crystal, space group, case, theory, remark, result
Au2AgNiIn2, C2, -, r2SCAN meta-GGA, -, density of electronic states g(E) within roughly 0.2 eV on either side of the Fermi level 0.402 states/eV per atom
Sr2Mg2HfScAu4, "C222, #21", on the lattice of Sr2Mg2HfScPt4, HISS+SOC, -, density of electronic states g(E) within roughly 0.2 eV on either side of the Fermi level 0.664 states/eV per atom
Zr3MoIr2, "Cmmm, #65", -, mBEEF, -, density of electronic states g(E) within roughly 0.2 eV on either side of the Fermi level 0.415 states/eV per atom
β-Sn, "I41/amd, #141", +0.5% uniaxial strain along [001], HSE06 hybrid DFT, -, density of electronic states g(E) within roughly 0.2 eV on either side of the Fermi level 0.414 states/eV per atom; average vF 14.33 10⁵ m/s; ΔE vs. the undeformed cell 0.142 meV per atom; tension-positive uniaxial stress 0.417 GPa
MgLu2Al7, P-4m2, -, DFT-LDA, doubtful, density of electronic states g(E) within roughly 0.2 eV on either side of the Fermi level 0.354 states/eV per atom
Zr2N, "I41/amd, #141", +3% biaxial strain in the (001) plane, r2SCAN meta-GGA, -, density of electronic states g(E) within roughly 0.2 eV on either side of the Fermi level 0.487 states/eV per atom; ΔE vs. the undeformed cell 30.29 meV per atom; average in-plane stress (σxx + σyy)/2 (tensile > 0) 9.145 GPa
Sr3InO, Pm-3m, -, HSE06 hybrid DFT, -, density of electronic states g(E) within roughly 0.2 eV on either side of the Fermi level 0.409 states/eV per atom
CrSnO2, "P63/mmc, #194", -, DFT-LDA, "doubtful: the average over energy may be far from the value at the Fermi level itself, and can even change the other way", density of electronic states g(E) within roughly 0.2 eV on either side of the Fermi level 0.139 states/eV per atom; spin polarization around the Fermi energy 27.93 %
YCo2B2, "Fddd, #70", -, DFT (PBEsol), -, density of electronic states g(E) within roughly 0.2 eV on either side of the Fermi level 0.461 states/eV per atom; Voigt–Reuss–Hill shear modulus 59.50 GPa; polycrystalline Young's modulus (Hill) 161.5 GPa; ν (Hill average) 0.357; longitudinal wave speed cL in a polycrystal 6.422 km s⁻¹; transverse sound velocity vt of the polycrystalline aggregate 3.029 km s⁻¹
Ti2Ni, I4/mcm, -, r2SCAN meta-GGA, -, density of electronic states g(E) within roughly 0.2 eV on either side of the Fermi level 1.349 states/eV per atom
SnSi3, Cmcm, -0.75% biaxial strain in the (100) plane, AM05, -, density of electronic states g(E) within roughly 0.2 eV on either side of the Fermi level 0.194 states/eV per atom; average in-plane stress (σxx + σyy)/2 (tensile > 0) -0.857 GPa
PdAu7, "Fm-3m, #225", -, DFT (PBEsol), -, density of electronic states g(E) within roughly 0.2 eV on either side of the Fermi level 0.317 states/eV per atom
ZrZnSb2, "Amm2, #38", on the lattice of ZrAlSb2, SCAN, -, density of electronic states g(E) within roughly 0.2 eV on either side of the Fermi level 0.587 states/eV per atom
In2AgZn, "Pm, #6", -, DFT-LDA, -, density of electronic states g(E) within roughly 0.2 eV on either side of the Fermi level 0.319 states/eV per atom
RuSe2, P42/mnm, -, DFT-LDA, -, density of electronic states g(E) within roughly 0.2 eV on either side of the Fermi level 0.470 states/eV per atom
W3S2Se4, "P3m1, #156", -, rVV10, doubtful, density of electronic states g(E) within roughly 0.2 eV on either side of the Fermi level 0.413 states/eV per atom
Hf2AuB2, "Cmmm, #65", -, HSE06 hybrid DFT, -, density of electronic states g(E) within roughly 0.2 eV on either side of the Fermi level 0.328 states/eV per atom
Pd3Sn, "Pmmn, #59", on the lattice of Cu3Sn, DFT (PBEsol), -, density of electronic states g(E) within roughly 0.2 eV on either side of the Fermi level 0.324 states/eV per atom
BaPtZnAl2, "I4mm, #107", -, HSEsol+SOC, -, density of electronic states g(E) within roughly 0.2 eV on either side of the Fermi level 0.573 states/eV per atom
NbPd2, "Immm, #71", at 6 GPa, DFT-LDA, -, density of electronic states g(E) within roughly 0.2 eV on either side of the Fermi level 0.571 states/eV per atom; average vF 5.947 10⁵ m/s
FeCu4S4, "I-42m, #121", at 3 GPa, r2SCAN meta-GGA, -, density of electronic states g(E) within roughly 0.2 eV on either side of the Fermi level 0.304 states/eV per atom; spin polarization around the Fermi energy 94.35 %; maximum spin magnetic moment on a single atom 3.230 μB
IrAgCu2, "P4/mmm, #123", -, DFT-LDA, -, density of electronic states g(E) within roughly 0.2 eV on either side of the Fermi level 0.882 states/eV per atom; average vF 3.566 10⁵ m/s; Voigt–Reuss–Hill shear modulus 60.31 GPa; polycrystalline Young's modulus (Hill) 165.4 GPa; single-crystal elastic constant C11 303.3 GPa; single-crystal elastic constant C12 155.2 GPa
TiTa3Nb4, P4/mmm, -, r2SCAN meta-GGA, -, density of electronic states g(E) within roughly 0.2 eV on either side of the Fermi level 1.582 states/eV per atom
MgRhSi, "P-62m, #189", -, optB88-vdW, -, density of electronic states g(E) within roughly 0.2 eV on either side of the Fermi level 0.345 states/eV per atom